Crystal & System & Functional & Remark & Result \\
\hline
polar orthorhombic (Pca21) ZrO$_2$ with Ba on 3.12% of the cation sites and compensating vacancies on 1.56% of the O sites & (111) film, +1% epitaxial strain, one Zr$_{31}$BaO$_{63}$ SQS supercell & DFT-PBEsol & not checked against measurements & calculated E$_g$ (counting any defect levels) 3.7 eV \\
diamond cubic silicon & interstitial Ca atom, M$_{tot}$ = 1 μ_B at q = +1, M$_{tot}$ = 2 μ_B at q = 0 & HISS & the spin is unsure; depends on the cell's size; such values missed their lab check & FWHM at 0 K of the luminescence from hole capture by a centre of charge 0 0.06 eV \\
InGaZnO$_4$ (amorphous) & O atom (bonded to 1 In, 1 Ga and 2 Zn; 3.28 Å from the defect) at an O vacancy (charge +2; the missing O was bonded to 1 Ga and 2 Zn; nearest metals Zn at 2.6 Å, Zn at 2.8 Å, Zn at 2.9 Å, Ga at 2.9 Å and Ga at 3.5 Å) & HSE06 on r²SCAN geometries & such values missed their lab check; a learned potential made the glass & ¹⁷O NMR quadrupolar coupling parameter C_Q 1.07 MHz \\
the reaction CH2C* → CH2* + C* on Ir(211) & - & harmonic transition-state theory on rev-vdW-DF2 & this method missed its lab check on barriers & log10(k$_1$/s⁻¹), forward step, T = 200 °C -3.1; log10(k$_1$/s⁻¹), forward step, T = 300 °C -0.2; log10(k$_1$/s⁻¹), forward step, T = 400 °C 1.8; log10(k$_{rev}$/s⁻¹) at 300 °C, per site at unit coverages -1.0 \\
isolated neutral Li–Hg diatomic system & lowest-energy electronic solution found, vs. two non-interacting atoms & scalar-relativistic Hartree-Fock & not checked against measurements & energy relative to the separated atoms at R = 0.125 Å 9861.0 eV; energy relative to the separated atoms at R = 0.15 Å 6997.2 eV; energy relative to the separated atoms at R = 0.2 Å 3877.4 eV; energy relative to the separated atoms at R = 0.25 Å 2388.7 eV; energy relative to the separated atoms at R = 0.3 Å 1580.4 eV; energy relative to the separated atoms at R = 0.35 Å 1087.2 eV \\
gallium zinc oxide (amorphous, 2 Ga per 1 Zn) & O atom (bonded to 1 Ga and 3 Zn; 3.75 Å from the defect) at interstitial H (charge -1; as H on metal; nearest metals Zn at 1.7 Å, Zn at 1.8 Å, Zn at 1.9 Å, Ga at 3.1 Å and Ga at 3.5 Å) & DFT-r2SCAN & such values missed their lab check; a learned potential made the glass; usually not the lowest form at this charge; includes a lasting rearrangement of the glass & ¹⁷O NMR quadrupolar coupling parameter C_Q 3.30 MHz; quadrupole asymmetry parameter η 0.31 \\
2H-aluminum nitride & O replacing N complexed with Si replacing Al, charge 0, atom: Si with 3 N at 1.83 to 1.86 Å, part of the defect & PBEsol ΔSCF on r²SCAN geometries & such values missed their lab check; the frozen core may make Si's shifts 10 to 20% too large & Si 2p core-level binding energy shift relative to substitutional Si on the Al site in charge state +1 -2.12 eV \\
amorphous In-Ga oxide (In:Ga = 1:2) & O atom (bonded to 3 Ga; 3.19 Å from the defect) at an O vacancy holding one H (charge -1; as H on metal; the missing O was bonded to 2 In and 2 Ga; nearest metals Ga at 1.9 Å, Ga at 2.4 Å, In at 2.5 Å, In at 2.6 Å and In at 2.7 Å) & DFT-r2SCAN & such values missed their lab check; a learned potential made the glass; metals trap two of the electrons, and in HSE06 such forms are almost never as stable as charge +1; the sign means little, as η is near 1 & ¹⁷O NMR quadrupolar coupling parameter C_Q -4.73 MHz; quadrupole asymmetry parameter η 0.97 \\